Calculated properties

α-WO3 (P4/nmm), +1.5% shear strain between [001] and [110] by AM05 -> total energy per atom referenced to zero strain 0.573 meV per atom, σ_shear 0.875 GPa
MgHg3SeTe3 (R3m), -0.8% biaxial strain in the (0001) plane by DFT-r2SCAN -> total energy per atom referenced to zero strain 0.991 meV per atom, average in-plane stress (tensile positive) -0.594 GPa
1T-HfSe2 (P-3m1), +3.6% shear strain between [1-100] and [11-20] by rev-vdW-DF2 -> total energy per atom referenced to zero strain 4.806 meV per atom, σ_shear 1.708 GPa
CsH2I (Pmmn), +2.4% biaxial strain in the (001) plane by PET-OMAD-S (machine-learned potential) -> total energy per atom referenced to zero strain 1.824 meV per atom, average in-plane stress (tensile positive) 0.388 GPa
GaAlBAs3 (P3m1), +3% biaxial strain in the (0001) plane by SevenNet-0 (machine-learned potential) -> total energy per atom referenced to zero strain 14.02 meV per atom, average in-plane stress (tensile positive) 3.643 GPa
tetragonal PbTiO3 (P4mm), +0.75% shear strain between [001] and [100] by rMS-RPBEl -> total energy per atom referenced to zero strain 0.080 meV per atom, σ_shear 0.267 GPa
SiP (P-3m1), -0.5% biaxial strain in the (0001) plane by r2SCAN+D3(BJ) -> total energy per atom referenced to zero strain 0.697 meV per atom, average in-plane stress (tensile positive) -1.073 GPa
Ba2Cu2STeSe (Cm), +2% biaxial strain in the (001) plane by DFT-PBEsol -> total energy per atom referenced to zero strain 4.233 meV per atom, average in-plane stress (tensile positive) 1.300 GPa
zincblende Si0.5Ge0.5 (F-43m), +0.75% uniaxial strain along [110] by GFN1-xTB (tight binding) -> total energy per atom referenced to zero strain 0.352 meV per atom, uniaxial stress σ (positive in tension) 0.771 GPa
MgAs2O6 (P-31m), -1.6% uniaxial strain along [11-20] by DFT-PBEsol -> total energy per atom referenced to zero strain 2.398 meV per atom, uniaxial stress σ (positive in tension) -4.767 GPa
Sn3SeS5 (P3m1), -0.75% biaxial strain in the (0001) plane by r2SCAN+D3(BJ) -> total energy per atom referenced to zero strain 1.324 meV per atom, average in-plane stress (tensile positive) -1.217 GPa
LiHg2BSe4 (I-4), +3% biaxial strain in the (001) plane, other dimensions held by DFT-PBEsol -> total energy per atom referenced to zero strain 13.36 meV per atom, average in-plane stress (tensile positive) 2.948 GPa
Pt5Au (P4/mmm), +2.4% biaxial strain in the (001) plane by DFT-HSE06 (remark: doubtful) -> total energy per atom referenced to zero strain 0.202 meV per atom
LaAuSe2 (C2/m), -3% biaxial strain in the (001) plane by r2SCAN+D3(BJ) -> total energy per atom referenced to zero strain 9.537 meV per atom, average in-plane stress (tensile positive) -1.754 GPa
Sr2ZrTiO6 (C2/m), +1.6% biaxial strain in the (001) plane by rMS-RPBEl -> total energy per atom referenced to zero strain 5.640 meV per atom, average in-plane stress (tensile positive) 4.487 GPa
Hf2GaN (P6_3/mmc), +0.5% uniaxial strain along [1-100] by PET-OMat-S (machine-learned potential) -> total energy per atom referenced to zero strain 0.240 meV per atom, uniaxial stress σ (positive in tension) 1.026 GPa
NaLi2AgI4 (I-42m), -3% uniaxial strain along [110] by DFT-PBEsol -> total energy per atom referenced to zero strain 0.893 meV per atom, uniaxial stress σ (positive in tension) -0.277 GPa
ordered Sr0.5Ca0.5Sb2 (P-1), -0.5% biaxial strain in the (001) plane by DFT-HSE06 -> total energy per atom referenced to zero strain 0.411 meV per atom, average in-plane stress (tensile positive) -0.418 GPa
hexagonal-diamond Ge (P6_3/mmc), -1.2% biaxial strain in the (11-20) plane by AM05 -> total energy per atom referenced to zero strain 3.194 meV per atom, average in-plane stress (tensile positive) -1.852 GPa
ZnS (P6_3mc), +1% uniaxial strain along [1-100] by DFT-r2SCAN -> total energy per atom referenced to zero strain 0.614 meV per atom, uniaxial stress σ (positive in tension) 1.022 GPa
B2AsSb (R3m), +1.5% uniaxial strain along [1-100] by SOGGA -> total energy per atom referenced to zero strain 2.594 meV per atom, uniaxial stress σ (positive in tension) 3.560 GPa
LiInSSe (I2_12_12_1), +3% uniaxial strain along [100], other dimensions held by DFT-PBEsol -> total energy per atom referenced to zero strain 2.859 meV per atom, uniaxial stress σ (positive in tension) 1.258 GPa
NaLa2TaO6 (P21/c), -2.4% biaxial strain in the (010) plane by SG4 -> total energy per atom referenced to zero strain 8.896 meV per atom, average in-plane stress (tensile positive) -4.271 GPa
tetragonal PbO, +3% uniaxial strain along [001], other dimensions held by DFT (LDA) -> total energy per atom referenced to zero strain 1.255 meV per atom, uniaxial stress σ (positive in tension) 0.642 GPa
GaO (Imm2), -1% uniaxial strain along [010] by GFN1-xTB (tight binding) -> total energy per atom referenced to zero strain 0.464 meV per atom, uniaxial stress σ (positive in tension) -0.891 GPa
Ba4PbO5 (I4), +2% biaxial strain in the (001) plane by DFT-r2SCAN -> total energy per atom referenced to zero strain 6.544 meV per atom, average in-plane stress (tensile positive) 2.448 GPa
ordered Ge0.5Si0.5O2 (Cmmm), +1.6% biaxial strain in the (010) plane by vdW-DF2 -> total energy per atom referenced to zero strain 8.849 meV per atom, average in-plane stress (tensile positive) 9.619 GPa
TiNbGaAl (Pmmm), -2% biaxial strain in the (100) plane by PET-OMat-S (machine-learned potential) -> total energy per atom referenced to zero strain 6.127 meV per atom, average in-plane stress (tensile positive) -3.110 GPa
ordered GaP0.6Sb0.4 (R3m), +1% biaxial strain in the (11-20) plane by PET-OMat-S (machine-learned potential) -> total energy per atom referenced to zero strain 1.964 meV per atom, average in-plane stress (tensile positive) 1.256 GPa
SnPbGe3Si3 (Pm), -1% biaxial strain in the (001) plane by DFT-HSE06 -> total energy per atom referenced to zero strain 2.442 meV per atom, average in-plane stress (tensile positive) -1.585 GPa
HfPtSi (F-43m), -1% uniaxial strain along [001] by DFT-PBEsol -> total energy per atom referenced to zero strain 0.943 meV per atom, uniaxial stress σ (positive in tension) -1.484 GPa
Al3BN4 (P-43m), +1% biaxial strain in the (110) plane by DFT (LDA) -> total energy per atom referenced to zero strain 3.025 meV per atom, average in-plane stress (tensile positive) 5.311 GPa